First-principles data

C3Nb3TaW2 [P3m1, #156] by PBEsol → mean atomic volume 13 Å³/atom